Computed values

With r2SCAN meta-GGA, we obtain for a Zn atom (bonded to 4 O; 3.88 Å from the defect) at an O vacancy holding one H (charge +1; as H on metal; the missing O was bonded to 3 Ga; nearest metals Ga at 1.6 Å, Ga at 1.9 Å, Ga at 2.3 Å, Ga at 3.2 Å and Ga at 3.6 Å) in amorphous oxide of Ga and Zn in the atomic ratio 5:1 (remark: such values missed their lab check; a learned potential made the glass; includes a lasting rearrangement of the glass) a C_Q (e²qQ/h) of ⁶⁷Zn of -23.3 MHz and an electric field gradient asymmetry parameter of 0.82.